Computed values

We ran PET-OMat-S (machine-learned potential) on cubic MoWHfTa (F4̄3m) and found that its ΔHf is -0.02 eV/atom. We ran SOGGA11 on cubic SnCuScMg (F4̄3m) and found that its ΔHf is -0.38 eV/atom. When orthorhombic Ni₄TaHfSi₄ (Cmmm) is calculated with WC, the ΔHf is -0.68 eV/atom. We ran GGA-PBEsol on rhombohedral In₄ZnP₄S (R3m) and found that its ΔHf is -0.30 eV/atom. When half-Heusler ScPdBi (F-43m) is calculated with DFT-LDA, the ΔHf is -0.91 eV/atom. We ran SCAN on orthorhombic Sn₂Ge₃Si₃ (Amm2) and found that its ΔHf is 0.13 eV/atom. We ran r²SCAN on tetragonal CuZr₃Mg₂ (P4/mmm) and found that its ΔHf is 0.03 eV/atom. We ran r2SCAN+D3(BJ) on Ta2W3CN4 (P3m1) and found that its ΔHf is -0.72 eV/atom.